## Fd-3m Si(110) on P-4m2 Si3Ge(112) [diamond structure (110)]
HSE results
remark: not checked against measurements
valence offset (film less substrate): -0.26 eV
conduction offset (film less substrate): 0.03 eV
experiment: the interface of Si with Si0.75Ge0.25: conduction band offset 20 meV, or 0.02 eV (Si0.75Ge0.25's edge is the higher, film, SiGe compressively strained on unstrained Si, type II, heavily doped, uncertainty at least 60 meV, X-ray photoelectron spectroscopy); the interface of Si0.75Ge0.25 with Si: valence band offset 0.13 eV (Si0.75Ge0.25's edge is the higher)

## amorphous ZrO2–crystalline Ti3AlC4 interface
r2SCAN with HSE06 band edges results
remark: a learned potential made the glass; doubtful
hole barrier: 4.248 eV

## interface of Al0.625In0.375Sb with InAs, strained to InAs (110)
HSE06 + spin-orbit coupling results
electron barrier from the first layer into the second: -1.097 eV
hole barrier from the first layer into the second: 0.567 eV
computed first layer's gap: 0.830 eV
computed second layer's gap: 0.300 eV

## ZnO(10-10) [P63mc] deposited on 4H SiC(11-20)
HSE results
remark: this method missed its lab check
valence offset (film less substrate): -2.06 eV
conduction offset (film less substrate): -2.66 eV

## Pd3Mo on amorphous HfO2
r²SCAN results
remark: a learned potential made the glass; this method failed a lab check: effective work function on HfO₂
effective work function: 4.539 eV

## Te3SeO8(001) [P-1] grown on BAs(110) [F-43m]
r2SCAN+rVV10 results
work of separation: 0.32 J/m²
shortest distance across: 1.47 Å
interface dipole: -1.59 eV

## amorphous ZrO2–crystalline W3Ni interface, with 7 O/nm² at the interface
r2SCAN with HSE06 band edges results
remark: a learned potential made the glass; doubtful
hole barrier: 3.489 eV

## Sn(100) on CaTiO3(100) (orthorhombic perovskite structure)
r2SCAN+rVV10 results
remark: this method failed a lab check: a work of adhesion's change between two substrates
work of separation: 0.70 J/m²
work of adhesion (at most twice the metal's surface energy): 0.70 J/m²
contact angle: 80 degrees

## Ga on InAs(001)
r²SCAN results
interface energy: 0.36 J/m²

## Ge(110) [Fd-3m] deposited on Ga2AsP(100) [P-4m2] [zincblende (110)]
HSE results
remark: not checked against measurements
valence offset (film less substrate): 0.79 eV
conduction offset (film less substrate): -0.27 eV

## ZnSe(110) [F-43m] deposited on AlAs(110) [F-43m]
r2SCAN+rVV10 with dielectric-dependent hybrid r2SCAN band edges results
remark: this method missed its lab check
conduction offset (film less substrate): -0.14 eV

## Fd-3m ScNi2(100) on P-421m BaS3(001)
r2SCAN+rVV10 results
remark: this method failed a lab check: work of separation
work of separation: 3.49 J/m²